DFT results

- In3Ag2Hf3 in Immm, no. 71: DFT-r2SCAN reflectance (450 nm) 52 %, reflectance (550 nm) 53 %, reflectance (633 nm) 55 %, reflectance (650 nm) 55 %